Calculated properties

formula  symmetry  functional  remark  K/G  longitudinal wave velocity [km s⁻¹]  transverse sound velocity [km s⁻¹]  Debye velocity [km s⁻¹]  Debye temp. [K]  lower limit of lattice thermal conductivity [W/(m K)]
Pt8Zn  No. 139  r²SCAN  metallic, and in good metals electrons carry most of the heat  3.27  4.26  1.99  2.24  270  0.75
Y3Pt4Ge6  No. 11  r²SCAN  metallic, and in good metals electrons carry most of the heat  3.18  4.30  2.03  2.28  254  0.65